Calculated properties

mBJ gives AlPtTiLi (F-43m, No. 216) (remark: doubtful) an orientationally averaged effective hole mass (harmonic average) of 1.160 m_e.